Task: estimate the r2SCAN result for neutral v_Pd (site 2 of 2) in Ti4VPd3 intermetallic (P4/mmm) (pure-element reservoirs, 32-atom supercell) (remark: doubtful: it includes the strain energy of another functional's geometry).
Answer: E_form 2.39 eV

Q: What does r2SCAN give for neutral V_Pd in Zr4PdAu intermetallic (P4/mmm) (pure-element reservoirs, 24-atom supercell)?
A: The E_form is 2.28 eV.